Simulation summary

Within DFT (r2SCAN), Y2NiSe (Cmcm) is found to have an ε′(633 nm) of -1.6 and an ε″(633 nm) of 11.
Within DFT (r2SCAN), YIr4Ga6 (P-6m2) is found to have an ε′(633 nm) of -1.8 and an ε″(633 nm) of 21.
Within DFT (r2SCAN), Pt2GaSb (P-6m2) is found to have an ε′(633 nm) of -7.5 and an ε″(633 nm) of 14.
Within DFT (r2SCAN), AcZnAl3 (I4mm) is found to have an ε′(633 nm) of 2.0 and an ε″(633 nm) of 30.
MgAuIn2 (Cmcm) was studied in DFT (r2SCAN), where its ε′(633 nm) equals -16 and its ε″(633 nm) equals 36.
Ca3Pt4Si4 (Immm) was studied in DFT (r2SCAN), where its ε′(633 nm) equals -7.9 and its ε″(633 nm) equals 11.
Within DFT (r2SCAN), CuGe (P63/mmc) is found to have an ε′(633 nm) of -33 and an ε″(633 nm) of 25.
Within DFT (r2SCAN), Zr2Tc (Cmcm) is found to have an ε′(633 nm) of 6.3 and an ε″(633 nm) of 23.
YAgSn2 (P4/mmm) was studied in DFT (r2SCAN), where its ε′(633 nm) equals -12 and its ε″(633 nm) equals 19.
Within DFT (r2SCAN), La2NiIr3 (R-3m) is found to have an ε′(633 nm) of -7.9 and an ε″(633 nm) of 22.
Within DFT (r2SCAN), Fe2Ni2Ir (C2/m) is found to have an ε′(633 nm) of -8.7 and an ε″(633 nm) of 31.
Within r2SCAN+rVV10, Ag2CuSbTe4 (I-42m) is found to have an ε′(633 nm) of 6.4 and an ε″(633 nm) of 6.2.
ordered In0.5Ga0.5S (I4/mcm) was studied in DFT (r2SCAN), where its ε′(633 nm) equals 6.3 and its ε″(633 nm) equals 2.6.
Within DFT (r2SCAN), Cu2AgZn2Al2 (C2/m) is found to have an ε′(633 nm) of -21 and an ε″(633 nm) of 20.
MgCoIr (Imma) was studied in DFT (r2SCAN), where its ε′(633 nm) equals -4.6 and its ε″(633 nm) equals 26.
Ni5SnSb (P4/mmm) was studied in DFT (r2SCAN), where its ε′(633 nm) equals -11 and its ε″(633 nm) equals 16.
RhPt3Ga2 (Pmc21) was studied in DFT (r2SCAN), where its ε′(633 nm) equals -4.8 and its ε″(633 nm) equals 26.
Mg2HfZr4 (Cmmm) was studied in DFT (r2SCAN), where its ε′(633 nm) equals -8.9 and its ε″(633 nm) equals 21.
Ni2RhGa (P4/mmm) was studied in DFT (r2SCAN), where its ε′(633 nm) equals -2.1 and its ε″(633 nm) equals 22.
Within DFT (r2SCAN), La3RhPt2In3 (P-62m) is found to have an ε′(633 nm) of -1.2 and an ε″(633 nm) of 18.
Within DFT (r2SCAN), ScMnGa (Imma) is found to have an ε′(633 nm) of -3.1 and an ε″(633 nm) of 16.
Within DFT (r2SCAN), Ti2RuGe2 (P4/mbm) is found to have an ε′(633 nm) of 8.2 and an ε″(633 nm) of 21.
Sc2Ir2Ga3Ge (Cm) was studied in DFT (r2SCAN), where its ε′(633 nm) equals -2.8 and its ε″(633 nm) equals 19.
CaLa2Pt2 (P4/mbm) was studied in DFT (r2SCAN), where its ε′(633 nm) equals -5.3 and its ε″(633 nm) equals 11.
La3Rh2In3 (C2/m) was studied in DFT (r2SCAN), where its ε′(633 nm) equals -1.7 and its ε″(633 nm) equals 20.
Within DFT (r2SCAN), Ca4ScSn3 (I4/mcm) is found to have an ε′(633 nm) of 11 and an ε″(633 nm) of 18.
Within DFT (r2SCAN), Mg3Ag4Ge (I4/mmm) is found to have an ε′(633 nm) of -11 and an ε″(633 nm) of 22.
Within DFT (r2SCAN), Ru5AuGa6 (Immm) is found to have an ε′(633 nm) of 5.7 and an ε″(633 nm) of 15.
ordered CaMg0.25Zn0.75 (R-3m) was studied in DFT (r2SCAN), where its ε′(633 nm) equals -3.6 and its ε″(633 nm) equals 12.
Within DFT (r2SCAN), Sc2RuSi2 (C2/m) is found to have an ε′(633 nm) of 4.2 and an ε″(633 nm) of 17.
Within DFT (r2SCAN), Sr2Pd6Bi (C2/m) is found to have an ε′(633 nm) of -5.0 and an ε″(633 nm) of 14.
Ti3Ru4Ga (Pmmm) was studied in DFT (r2SCAN), where its ε′(633 nm) equals 22 and its ε″(633 nm) equals 33.